Calculated properties

compound  space group  case  functional  remark  result
gas-phase reaction BMe2(OSiH3) → BMe(OSiH3) + Me  -  -  a collision-limit estimate on PBE0-D3(BJ)  not checked against measurements  log10 of an upper bound on the high-pressure rate constant in s⁻¹ at 200 °C -27.5; log10 of an upper bound on the high-pressure rate constant in s⁻¹ at 300 °C -19.5; log10 of an upper bound on the high-pressure rate constant in s⁻¹ at 400 °C -13.9
gaseous AlCl2(StBu)  -  name: (tert-butanethiolato)dichloroaluminium  B2GP-PLYP-D3(BJ)//ωB97X-D3(BJ)  not checked against measurements  vertical IE 9.42 eV; adiabatic ionisation potential (AIP) 8.91 eV; adiabatic electron affinity (AEA) 1.00 eV; negative-ion vertical detachment energy 2.17 eV
aqueous conversion of [MoO2(C2H4NO2)(C2H5NO2)(OH)] (distorted octahedral, singlet, ligand bound by 1 amine N and 2 carboxyl O, protonated at amine N) to [MoO2(C2H5NO2)2(OH)2] (octahedral, singlet, ligand bound by 2 carboxyl O, protonated at amine N ×2)  -  balanced by liquid water; ligand, in any protonation state: glycinate  PBE0-D3(BJ)/SMD//B3LYP-D4 with no outer waters  not checked against measurements  ΔG° at 25 °C 36.6 kJ mol⁻¹
moly disilicide (MoSi2)  I4/mmm  Mo-site Ru (Ru_Mo)  r²SCAN  not checked against measurements  formation energy relative to the most stable Ru site in the extreme Mo-rich limit, where a native defect has zero formation energy 0.55 eV; formation energy relative to the most stable Ru site in the extreme Si-rich limit, where a native defect has zero formation energy 0.00 eV; E_f − E_f,min for Ru sites at mid-range chemical potentials 0.00 eV
aqueous conversion of [In(C7H5O2)(H2O)5]²⁺ (octahedral, singlet, ligand bound by 1 carboxyl O) to [In(C7H5O2)(H2O)4]²⁺ (octahedral, singlet, ligand bound by 2 carboxyl O)  -  balanced by liquid water; ligand, in any protonation state: benzoate  LC-ωPBE-D3(BJ)/SMD//B3LYP-D4 with no outer waters  not checked against measurements  ΔG° at 25 °C 12.8 kJ mol⁻¹
the reaction SiBr2Cl* → SiBr2* + Cl* on Si-terminated NbSi2(10-12)  -  -  harmonic transition-state theory on RPBE//rev-vdW-DF2  -  200 °C forward rate constant, log10(k/s⁻¹) 9.5; 300 °C forward rate constant, log10(k/s⁻¹) 10.0; 400 °C forward rate constant, log10(k/s⁻¹) 10.3; common logarithm of the rate constant of the back reaction in s⁻¹ per site, at 300 °C and unit coverages 7.9
amorphous InGaZnO4 generated with a cooling rate of 3 K/ps  -  O atom (bonded to 2 Ga and 1 Zn; 3.57 Å from the defect) at interstitial H (charge +1; as a hydroxyl; nearest metals Zn at 2.4 Å, Zn at 2.5 Å, In at 2.6 Å, Ga at 2.9 Å and In at 3.0 Å)  LAK on r2SCAN geometries  such values missed their lab check; a learned potential made the glass; includes a lasting rearrangement of the glass  nuclear quadrupole coupling constant C_Q of ¹⁷O 3.81 MHz
reaction SiOBr2(g) → SiOBr(g) + Br(g)  -  -  PBE0-D3(BJ)//ωB97X-D3(BJ)  not checked against measurements  bond dissociation energy (BDE) at 0 K 3.51 eV
gas-phase reaction BeCl2 → BeCl + Cl  -  -  ωB97M-V//PBE0-D3(BJ)  not checked against measurements  enthalpy of bond dissociation at 298 K 551.4 kJ mol⁻¹; free energy change ΔG for the reaction at 298 K, 1 bar 512 kJ mol⁻¹; free energy change ΔG for the reaction at 500 K, 1 bar 485 kJ mol⁻¹; free energy change ΔG for the reaction at 700 K, 1 bar 459 kJ mol⁻¹
Nb(110) with 3.3 F per nm² on its terrace  -  etch step *NbF2 + *F → NbF3(g) (the Nb is an adatom, and takes F from the terrace), 1.23 nm² cell  transition-state theory on r2SCAN+rVV10  not checked against measurements; the products lie above the transition state  log10(k/s⁻¹) for barrier crossing at 25 °C 0.7; log10(k/s⁻¹) for barrier crossing at 250 °C 6.0; log10(k/s⁻¹) for barrier crossing at 600 °C 8.8
lutetium-doped tetragonal Hf0.5Zr0.5O2 (space group P42/nmc) with Lu on 6.25% of its cation sites and compensating vacancies on 1.56% of its O sites  -  0% biaxial strain relative to the polar phase's (001) plane, lowest-energy orientation for this phase, one Hf15Zr15Lu2O63 SQS cell  LDA  not checked against measurements  calculated bandgap energy (counting any defect levels) 3.99 eV
the reaction Ru(chd)(CO)2* → Ru(CO)2* + chd* on Ru(10-11)  -  chd: 1,3-cyclohexadiene  harmonic transition-state theory on rev-vdW-DF2  this method missed its lab check on barriers; only an estimate, as no saddle converged  200 °C forward rate constant, log10(k/s⁻¹) 6.4; 300 °C forward rate constant, log10(k/s⁻¹) 7.7; 400 °C forward rate constant, log10(k/s⁻¹) 8.6; common logarithm of the rate constant of the back reaction in s⁻¹ per site, at 300 °C and unit coverages 2.7
an isolated pair of neutral K and Sc atoms  -  lowest electronic state found, the interaction energy over the bare nuclei's repulsion  scalar-relativistic r2SCAN  not checked against measurements  ratio of the interatomic potential to the unscreened nuclear Coulomb repulsion at 0.5 Å 0.0763; ratio of the interatomic potential to the unscreened nuclear Coulomb repulsion at 0.6 Å 0.0553; ratio of the interatomic potential to the unscreened nuclear Coulomb repulsion at 0.7 Å 0.0404; ratio of the interatomic potential to the unscreened nuclear Coulomb repulsion at 0.8 Å 0.0285; ratio of the interatomic potential to the unscreened nuclear Coulomb repulsion at 0.9 Å 0.0202; ratio of the interatomic potential to the unscreened nuclear Coulomb repulsion at 1 Å 0.0153
disordered RuO2 layer on Ru(0001), with 3.8 OH per nm² (a model of ruthenium's native oxide)  -  reaction pyridine → C5H4N* + H* (by C-H scission), 10 Pa gas pressure, 1.57 nm² cell  transition-state theory on rev-vdW-DF2//r2SCAN+rVV10  this method missed its lab check on sticking probabilities; includes a rearrangement of the surface; its electronic state is in doubt; one patch of a glass that a learned potential made; with estimated vibrations  log10 of the rate constant from the adsorbed state in s⁻¹ at 250 °C -0.4
diamond cubic elemental silicon  Fd-3m  interstitial Y (Y_i), charge +1, spin 1, about C3v symmetry, nucleus: Si with 4 Si at 2.34 to 2.54 Å and 1 Y at 2.82 Å, 2.82 Å from the atom with the most spin, mean of 3 alike  DD-PBE0 on HSE06 geometries  the ground state is unsure  spin-up minus spin-down electron count in the atom's Voronoi cell 0.075 electrons
amorphous In-Ga-Zn-O (In:Ga:Zn = 3:1:2)  -  Ga atom (bonded to 4 O; 2.97 Å from the defect) at interstitial H (charge +1; as a hydroxyl; nearest metals Zn at 2.4 Å, In at 2.5 Å, In at 2.7 Å, Ga at 3.0 Å and In at 3.0 Å)  r²SCAN  not checked against measurements; a learned potential made the glass; without the cell's charged background, about 0.2 eV higher per unit of positive charge; with the core hole its sign may differ  initial-state Ga 1s binding energy relative to the average for gallium in the defect-free film 0.13 eV; initial-state ΔBE(Ga 1s) vs. the same atom without the defect 0.05 eV